Computed values

We ran DFT-r2SCAN on an O atom (bonded to 3 In and 1 Zn; 2.96 Å from the defect) at an O vacancy holding one H (charge +1; as H on metal; the missing O was bonded to 3 In and 1 Ga; nearest metals Ga at 1.9 Å, In at 2.3 Å, In at 2.4 Å, In at 2.5 Å and In at 3.0 Å) in amorphous InGaZnO4 of low density (5.53 g/cm³) (remark: not checked against measurements; a learned potential made the glass; without the cell's charged background, about 0.2 eV higher per unit of positive charge; with the core hole its sign may differ) and found that its O 1s BE shift (initial state only) vs. mean O BE of the defect-free film is 0.58 eV and its ΔE_B(O 1s, initial state) with respect to the same site in the defect-free cell is 0.17 eV.